{"formula": "InAsS", "sg": "Pnma", "xc": "r2SCAN+rVV10", "calculated density [g/cm^3]": 4.98, "E_compound − E_competing phases [meV/atom]": 58, "cohesive energy E_c [eV per atom]": 3.38}